INbO2 (Pnma, No. 62), nanosheet, number of layers: 2 by TASK → spectral absorptance of the suspended film at a wavelength of 589 nm 2.609 %, spectral absorptance of the suspended film at a wavelength of 193 nm 24.54 %
C4SiTa4Ti3 (P3m1, No. 156), hafnium dopant on a tantalum site (Hf_Ta) (site 1 of 4), site fraction 1/16 by r2SCAN meta-GGA → electronic DOS in a window of about ±0.4 eV centered on the Fermi energy 0.417 states/eV per atom
rhombohedral perovskite BaCeO3 (11-20), slab thickness = 9.4 Å by r2SCAN meta-GGA → surface energy γ 0.9 J m-2
ordered Sn0.5Ge0.25Si0.25 (001) (P21/m, No. 11), H-capped slab of thickness 7.0 Å by PBEsol+D3(BJ) → E_vac − E_VBM 4.5 eV